- KOsOBr$_4$ (#12), -2.4% axial strain along [001] at fixed cross-section: r²SCAN+D3(BJ) mean distance to the nearest neighbour 2.424 Å, shortest distance from Br to its first shell of neighbours 2.495 Å, longest distance from Br to its first shell of neighbours 2.522 Å
- LiZrPt$_2$ (#123), at the lattice parameters of LiNbPt$_2$: GGA-PBEsol mean distance to the nearest neighbour 2.594 Å, mean distance from the Zr site to its 12 nearest neighbours 2.829 Å
- Nb$_6$C (#162), at the lattice parameters of Zr$_6$C: GGA-PBEsol mean distance to the nearest neighbour 2.198 Å, mean distance from the Nb site to its first shell of neighbours 2.198 Å
- C$_2$N$_2$S (#64), at the lattice parameters of C$_2$N$_2$Se: HSE06+D3 mean distance to the nearest neighbour 1.262 Å, mean distance from the S site to its 2 nearest neighbours 1.689 Å
- ZrNiGe4 (P4/mmm), +2% biaxial strain in the (001) plane, other dimensions held: r²SCAN mean distance to the nearest neighbour 2.543 Å, shortest distance from Ge to its first shell of neighbours 2.478 Å, longest distance from Ge to its first shell of neighbours 3.067 Å
- MgTaCo$_2$ (#225), at the lattice parameters of MgZrCo$_2$: r²SCAN mean distance to the nearest neighbour 2.651 Å, mean distance from the Ta site to its 8 nearest neighbours 2.651 Å
- ordered MoReS$_{0.5}$Se$_{3.5}$ (#8), +1.6% axial strain along [001] at fixed cross-section: r²SCAN+D3(BJ) mean distance to the nearest neighbour 2.481 Å, shortest distance from S to its first shell of neighbours 2.350 Å, longest distance from S to its first shell of neighbours 2.389 Å
- CdZrF$_6$ (#67), at the lattice parameters of PbZrF$_6$: r²SCAN mean distance to the nearest neighbour 2.136 Å, mean distance from the Cd site to its 6 nearest neighbours 2.422 Å
- ordered In$_{0.25}$Ga$_{0.375}$Al$_{0.375}$As (#156), (10$\bar{1}$0) plane strained biaxially by -2.4%, remaining dimensions unchanged: HSE mean distance to the nearest neighbour 2.436 Å, shortest distance from Al to its first shell of neighbours 2.424 Å, longest distance from Al to its first shell of neighbours 2.456 Å
- ordered Cd$_{0.25}$Hg$_{0.75}$S (#160), +2.4% axial strain along [1$\bar{1}$00] at fixed cross-section: r²SCAN mean distance to the nearest neighbour 2.582 Å, shortest distance from Hg to its first shell of neighbours 2.586 Å, longest distance from Hg to its first shell of neighbours 2.595 Å
- RhLi$_7$ (#225): GGA-PBEsol (remark: doubtful) mean distance to the nearest neighbour 2.779 Å, lattice constant a 7.859 Å, mean distance from the Li site to its 12 nearest neighbours 2.779 Å
- Y$_2$PdMn$_3$Sn$_4$ (#115): r²SCAN mean distance to the nearest neighbour 2.789 Å, lattice constant a 4.359 Å, lattice constant c 11.81 Å, mean distance from the Sn site to its first shell of neighbours 2.720 Å
- NiPtCoSi3 (Pmm2, No. 25), -3.6% strain along the [100] axis, no transverse cell relaxation: r²SCAN mean distance to the nearest neighbour 2.293 Å, shortest distance from Si to its first shell of neighbours 2.216 Å, longest distance from Si to its first shell of neighbours 3.081 Å
- ordered Al$_{0.5}$In$_{0.5}$CrO$_4$ (#164), at the lattice parameters of ScInCr$_2$O$_8$: GGA-PBEsol mean distance to the nearest neighbour 1.781 Å, mean distance from the Al site to its 6 nearest neighbours 1.933 Å
- Pd$_2$Ni$_3$In$_2$ (#12), applied [100]–[010] shear of +3%: r²SCAN mean distance to the nearest neighbour 2.648 Å, shortest distance from In to its first shell of neighbours 2.659 Å, longest distance from In to its first shell of neighbours 2.886 Å
- FeNi$_7$B$_4$ (#35), applied [001]–[010] shear of +4.5%: GGA-PBEsol mean distance to the nearest neighbour 2.097 Å, shortest distance from Ni to its first shell of neighbours 2.086 Å, longest distance from Ni to its first shell of neighbours 2.710 Å